Computed values

| Formula | System | Method | Wiberg bond order between the central Si and the leaving O | IAO charge on the central Si atom [e] | Intrinsic atomic orbital (IAO) charge of the departing oxygen [e] | WBI(Si–F, forming) |
|---|---|---|---|---|---|---|
| first transition state in the aqueous cleavage of the Si-O bond of Si(CH3)(OH)2-OSiH3 (a cluster model of a low-k organosilicate) by H2F3⁻ | 3 further explicit waters, etchant at 1 mol/L, associative path; at this point: Si-F forms and H transfer | ωB97M-V/SMD//B3LYP-D4 | 0.71 | 1.81 | -1.01 | 0.23 |